{"compound": "hydroxylated monoclinic HfO2(-111), with 2.3 terminal OH and 2.3 bridging OH per nm²", "system": "surface Hf atom (bonded to 6 O, and to O of the adsorbate; 1.6 Å below the adsorbate-free surface's top heavy atom; one of 2 alike) beside the adsorbed product of the step O-Hf(OMe)3* + H2O → O-Hf(OH)(OMe)2* + MeOH (earlier: Hf(OMe)4 monomer binds at O-H and loses OMe as MeOH), coverage 0.76 per nm²", "method": "r2SCAN ΔSCF on r2SCAN+rVV10 geometries", "remark": "its lab check passed, but had no case like this; the product may have lower forms; less sure for a transition metal in a compound", "XPS chemical shift of Hf 4f7/2 from the substrate component [eV]": 0.17, "Hf 4f7/2 initial-state shift vs. the substrate line [eV]": 0.04, "Hf 4f7/2 core-level shift from the substrate line (final-state part only) [eV]": 0.13}